Crystal & Space group & Case & Functional & Result \\
\hline
InAuGeSe$_{2}$S$_{2}$ & No. 5 & uniaxial strain ε = +1.6% along [100] & LDA & theoretical min. direct gap 0.730 eV \\
HgCdSeTe & P3m1 & - & HSE06 & theoretical band gap 0.21 eV \\
PdLa$_{2}$As$_{2}$ & No. 194 & - & PBEsol & mean density of states in a window of roughly ±0.2 eV centred on E$_{F}$ 0.233 states/eV per atom \\
In$_{3}$Ta$_{2}$ & No. 83 & - & HSE06 & compression modulus 126 GPa \\